DFT results

We ran r2SCAN+rVV10 on rhombohedral TlBiTe2(11-20) deposited on cubic Si(110), fit 4 and found that its work of separation is 1.33 J/m², its shortest distance across is 2.55 Å and its interface dipole is -0.631 eV.

When spinel ZnRh2O4(100) deposited on stannite Cu2CdGeTe4(001) is calculated with r2SCAN+rVV10, the work of separation is 1.82 J/m², the shortest distance across is 1.84 Å and the interface dipole is 0.898 eV.

When tetragonal BaZrN2(001) deposited on cubic GaAs(110), fit 2 is calculated with r2SCAN+rVV10, the work of separation is 0.413 J/m², the shortest distance across is 3.39 Å and the interface dipole is -1.89 eV.

When cubic HfRu(110) deposited on orthorhombic Ba2ZnAs2(010) is calculated with r2SCAN+rVV10 (remark: this method failed a lab check: work of separation), the work of separation is 1.41 J/m².

We ran r2SCAN+rVV10 on hexagonal C(0001) deposited on cubic InSb(110) (remark: this method failed a lab check: work of separation) and found that its work of separation is 0.212 J/m².

When I4/mmm VNi3(001) on Fm-3m TiN(100) is calculated with r2SCAN+rVV10, the work of separation is 2.77 J/m², the shortest distance across is 2.00 Å and the contact potential is 1.74 eV.

When P42/mnm GeO2(100) on I4/mmm Ba3In2O6(001) is calculated with r2SCAN+rVV10, the work of separation is 0.554 J/m², the shortest distance across is 2.76 Å and the interface dipole is 0.921 eV.

When bcc Li(100) deposited on β-Mn-type Mo3Al2C(100) is calculated with r2SCAN+rVV10, the work of separation is 2.38 J/m², the shortest distance across is 2.04 Å and the contact potential is -1.23 eV.

We ran r2SCAN+rVV10 on cubic RbBr(100) deposited on trigonal BaMg2Bi2(10-11) and found that its work of separation is 0.384 J/m², its shortest distance across is 2.84 Å and its interface dipole is -1.51 eV.

We ran r2SCAN+rVV10 on cubic Y2O3(110) deposited on rhombohedral InSe(0001) and found that its work of separation is 0.371 J/m², its shortest distance across is 2.83 Å and its interface dipole is -0.368 eV.

We ran r2SCAN+rVV10 on monoclinic V2Se9(110) deposited on tetragonal InGaAs2(001) [zincblende (100)] and found that its work of separation is 0.684 J/m², its shortest distance across is 2.49 Å and its interface dipole is 0.861 eV.

When C2/m CuAl(10-1) on I4/mmm La2BiO2(101), fit 2 is calculated with r2SCAN+rVV10, the work of separation is 1.44 J/m², the shortest distance across is 1.82 Å and the contact potential is 1.10 eV.